Simulation summary

gaseous Sn(OAc), name: (acetato)tin by binary-encounter-Bethe (BEB) theory on G0W0 levels//ωB97X-D3(BJ) (remark: not checked against measurements) -> ⟨σ<sub>ion</sub> v⟩ for Maxwellian electrons at kT_e = 2 eV 1.1e-15 m³/s, ⟨σ<sub>ion</sub> v⟩ for Maxwellian electrons at kT_e = 3 eV 5.3e-15 m³/s, ⟨σ<sub>ion</sub> v⟩ for Maxwellian electrons at kT_e = 5 eV 2.4e-14 m³/s, ⟨σ<sub>ion</sub> v⟩ for Maxwellian electrons at kT_e = 10 eV 9.8e-14 m³/s
MgO in Fm-3m, #225, pair made of a N substitutional on O and a N substitutional on O, charge +2, spin 1, about D2h symmetry, nucleus: Mg with 5 O at 2.03 to 2.11 Å and 1 N at 2.34 Å, 2.34 Å from the atom with the most spin, mean of 4 alike by DFT-HSE06 -> e²qQ/h for ²⁵Mg 4.47 MHz, EFG asymmetry parameter η 0.25, spin-up minus spin-down electron count in the atom's Voronoi cell 0.025 electrons, site-projected net spin of s character (PAW sphere) 0.002 electrons, p-orbital spin population in the atom's PAW sphere 0.004 electrons, d-orbital spin population in the atom's PAW sphere 0.002 electrons
isolated neutral La–Pb diatomic system, lowest state found, referenced to the free atoms by scalar-relativistic PBE0 (remark: not checked against measurements; lacks spin-orbit coupling, which matters here) -> interaction potential at an internuclear distance of 1.2 Å 165.8 eV, interaction potential at an internuclear distance of 1.3 Å 112.9 eV, interaction potential at an internuclear distance of 1.4 Å 77.95 eV, interaction potential at an internuclear distance of 1.5 Å 54.11 eV, interaction potential at an internuclear distance of 1.6 Å 37.46 eV, interaction potential at an internuclear distance of 1.8 Å 17.18 eV
CCHCHCCHC* → CHCHCCHC* + C* on a mixed Mo/Si-terminated (110) surface of tetragonal-phase MoSi<sub>2</sub> by RPBE//rev-vdW-DF2 (remark: not checked against measurements) -> surface reaction energy ΔE, each adsorbate in its own cell 0.61 eV
atomic Cl adsorbed on Si-terminated NbSi2(10-12) precovered with 7.8 CH3 per nm², 1.53 nm² cell by r²SCAN+rVV10//rev-vdW-DF2 (remark: the same calculation in rev-vdW-DF2 missed its lab check on clean surfaces; the surface itself rearranges; may include a further rebuilding of the surface) -> E<sub>ads</sub> (negative if bound) -3.49 eV, adsorption energy difference from the bare surface (positive if weaker) 0.32 eV
ferroelectric orthorhombic (Pca2_1) Hf<sub>0.5</sub>Zr<sub>0.5</sub>O<sub>2</sub>(001) sandwiched between RuAl(110) electrodes under short-circuit conditions, 8 cation planes thick, ordered alloy, CsCl-type RuAl strained to fit the film, abrupt single-domain model, polarization counted from cubic fluorite, with 1 O removed for each outermost cation at its top interface, polarized toward the top interface by r²SCAN+rVV10 (remark: not checked against measurements) -> bulk-normalized out-of-plane polarization at the film's midplane 78 %
Al in Fm-3m, #225, silver atoms randomly occupying aluminum lattice sites, 2.9 defects per 100 lattice sites by DFT-PBEsol -> ρ 3.01 g cm⁻³, volume change relative to the perfect crystal with the same number of lattice sites (uncertainty at least 0.5 percentage points) -0.1 %
In-Ga-O in the amorphous phase (In:Ga at. ratio 2:1), O atom (bonded to 3 In at 2.05 to 2.14 Å), defect-free, melt-quenched sample 7 by DFT-r2SCAN (remark: such values missed their lab check; a learned potential made the glass) -> electric quadrupole coupling constant C_Q of the O-17 nucleus 4.78 MHz, EFG asymmetry parameter η 0.48
amorphous HfO<sub>2</sub> with a surface OH density of 6.7 nm⁻², C atom (in C6H16HfN2; bonded to 3 H and N; one of 2 alike) of the adsorbed product of the step O-H* + O-Hf(NEtMe)3* → (O)2Hf(NEtMe)2* + HNEtMe (earlier: Hf(NEtMe)4 binds at O-H and loses NEtMe as HNEtMe), surface coverage 0.84 nm⁻² by r²SCAN ΔSCF on r²SCAN+rVV10 geometries (remark: its lab check passed, but had no case like this; one small patch, and a learned potential made the glass; the product may have lower forms) -> BE(C 1s) relative to E<sub>vac</sub> of the surface prior to adsorption (single-line experimental calibration) 289.86 eV
In-Ga-O in the amorphous phase (In:Ga at. ratio 1:5), Ga atom (bonded to 5 O; 3.67 Å from the defect) at an O vacancy holding two H (charge +2; as one H on metal and a hydroxyl; the missing O was bonded to 3 Ga; nearest metals Ga at 1.9 Å, Ga at 2.2 Å, Ga at 2.3 Å, In at 3.5 Å and Ga at 3.7 Å) by DFT-r2SCAN (remark: not checked against measurements; a learned potential made the glass; without the cell's charged background, about 0.2 eV higher per unit of positive charge; with the core hole its sign may differ) -> initial-state Ga 1s binding energy relative to the average for gallium in the defect-free film 0.31 eV, initial-state Ga 1s core-level shift (CLS) from the same atom's binding energy in the pristine structure 0.14 eV
Si vacancy with added H near the interface of SiO2 on Si(001) (model 2), 2.7 Å deep in Si, measured from interface 1 by HISS (remark: one site in one model; shallow levels aren't counted) -> q(E<sub>F</sub> = E<sub>VBM</sub>), Si 1 e, stable charge state with the Fermi level at the conduction band minimum of Si -1 e
AuAl<sub>2</sub> in Fm-3m, #225, Ti diffusion by exchange with a vacancy, substitutional on the Al site, paired with V_Al by DFT-r2SCAN (remark: this method missed its lab check) -> E<sub>a</sub> for diffusion at constant c<sub>v</sub> 1.15 eV
gaseous SiMe2(nBu), name: butyldimethylsilicon by binary-encounter-Bethe (BEB) theory on G0W0 levels//ωB97X-D3(BJ) (remark: not checked against measurements) -> total electron impact ionisation cross-section at 8 eV 0.117 Å², total electron impact ionisation cross-section at 10 eV 0.496 Å², total electron impact ionisation cross-section at 12 eV 1.16 Å², total electron impact ionisation cross-section at 15 eV 3.49 Å², total electron impact ionisation cross-section at 20 eV 8.79 Å², total electron impact ionisation cross-section at 30 eV 16.1 Å²
bare Ru(0001) surface, band of the W-Cl stretch of Cl bonded to W (one mode per cell) at the reacting site after the step WCl4* → WCl3* + Cl* (earlier: WCl5 dissociates at its bond to Cl), cell covering 1.0 square nanometres by r²SCAN+rVV10 (remark: such values missed their lab check in r2SCAN+rVV10; the product may have lower forms) -> wave number (harmonic) 353 cm⁻¹
Mg at the Σ5 (001) twist grain boundary in fcc Ir, 1.35 solute atoms per nm² by DFT-r2SCAN (remark: this method missed its lab check) -> segregation energy at the most stable site, relative to the most stable site in bulk Ir (negative = bound) -0.50 eV
HfAl<sub>2</sub>O<sub>5</sub> in non-crystalline form, reaction Al-O + H2 → Al-H + H-O of one molecule with one Al-O bond, one representative bond, r = 1.79 Å, attacked atom Al (neighbors O ×4), leaving atom O (neighbors Al ×2, Hf ×2, angles to the bond 107°/109°/110°) by r²SCAN on r²SCAN+rVV10 geometries (remark: not checked against measurements; a learned potential made the glass; other bonds change too; the search is unsure in glasses with a metal) -> E(pre-reaction complex) − E(empty glass) − E(free molecule) 1.74 eV
IrCl(CO)3 adsorbed on Si-terminated IrSi(011) (axes b < a < c) precovered with 7.6 CH3 per nm², 1.57 nm² cell by rev-vdW-DF2 (remark: an adsorbed state may be short-lived) -> net Bader charge of the adsorbate -0.04 e, adsorption-induced work function change 0.12 eV, wavenumber of the stiffest harmonic adsorbate mode 2103 cm⁻¹
am-In<sub>2</sub>O<sub>3</sub>, O atom (bonded to 4 In; to 3 In without the defect; 3.81 Å from the defect) at interstitial H (charge -1; as a hydroxyl; nearest metals In at 2.6 Å, In at 2.7 Å, In at 2.9 Å, In at 3.2 Å and In at 3.2 Å) by LAK on r²SCAN geometries (remark: such values missed their lab check; a learned potential made the glass; metals trap two of the electrons, and in HSE06 such forms are almost never as stable as charge +1; includes a lasting rearrangement of the glass) -> electric quadrupole coupling constant C_Q of the O-17 nucleus 1.23 MHz
amorphous Ga-Zn oxide (Ga:Zn = 5:1), O atom (bonded to 2 Ga and 1 Zn; 1.83 Å from the defect) at interstitial H (charge +1; as a hydroxyl; nearest metals Ga at 2.3 Å, Zn at 2.4 Å, Zn at 2.8 Å, Ga at 3.0 Å and Ga at 3.3 Å) by DFT-r2SCAN (remark: such values missed their lab check; a learned potential made the glass) -> electric quadrupole coupling constant C_Q of the O-17 nucleus 4.43 MHz, EFG asymmetry parameter η 0.70
W-site Pt in amorphous WSi<sub>2</sub>, average over sites by DFT-r2SCAN (remark: not checked against measurements; a learned potential made the glass; sites were chosen for an easy hop of the host's atom) -> attractive interaction energy with a neighbouring W vacancy (negative if repulsive) 0.54 eV, E<sub>m</sub> into a neighbouring V_W 1.45 eV, ΔQ relative to W self-diffusion (ΔE<sub>m</sub> − E<sub>b</sub>, vacancy mechanism, E<sub>b</sub> > 0 for attraction) -1.44 eV
Ga-Zn-O in the amorphous phase (Ga:Zn at. ratio 1:5), O atom (neighbours Zn at 1.94 Å (which has 4 O), Zn at 1.96 Å (3 O), Zn at 1.99 Å (4 O), Zn at 1.99 Å (4 O); 2.91 Å from the defect) at an O vacancy holding one H (charge 0; as H on metal; the missing O was bonded to 4 Zn; nearest metals Zn at 2.0 Å, Zn at 2.0 Å, Zn at 2.1 Å, Zn at 2.3 Å and Zn at 3.5 Å) by DFT-r2SCAN (remark: not checked against measurements; a learned potential made the glass; it may ionize in a larger cell; this form is never the stable one in HSE06) -> oxygen-17 isotropic hyperfine coupling (HFC) -54.6 MHz, ¹⁷O hyperfine tensor eigenvalue closest to zero -48.5 MHz, intermediate-magnitude principal component of the oxygen-17 hyperfine interaction -48.9 MHz, ¹⁷O hyperfine principal value (largest in magnitude) -66.3 MHz
clean In-adatom InN(000-1)-(2×2) surface, reaction C3H8(g) → CH(CH3)2* + H* (dissociative adsorption; CH(CH3)2 goes to the In adatom and H to the N rest atom) at an adatom and the nearest rest atom (bare In and bare N), cell cross-section 1.30 nm² parallel to the surface by HSE06-D3(BJ)//r²SCAN+rVV10 (remark: not checked against measurements) -> adsorption energy prior to reaction, negative for binding -0.54 eV, overall reaction energy, from the separated reactants to the product -2.57 eV
otherwise H-covered Ge(110), band of the Ge-H stretch of GeH bonded to three Ge (one mode per cell) beside the reacting site before the step SiH3CH3(g) → SiH2CH3* + H* (at two bonded surface atoms (bare Ge and bare Ge)), 1.4 nm² cell by rev-vdW-DF2 (remark: not checked against measurements) -> surface-normal component of the infrared intensity per cell 15 km/mol
unsupported (11-20) film of hexagonal (P-3m1) La<sub>2</sub>O<sub>3</sub>, 8 cation layers thick, planes indexed using lattice constants 3.9, 3.9, 6.1 Å, after adsorption of 2 H<sub>2</sub>O on each face of the 41 Å² cell by r²SCAN+rVV10 (remark: this method missed its lab check) -> surface energy (mean of both faces, relative to the crystal and free H2O at 0 K) -0.03 J m⁻², E<sub>ads</sub> per H<sub>2</sub>O on the clean slab (negative if exothermic) -1.730 eV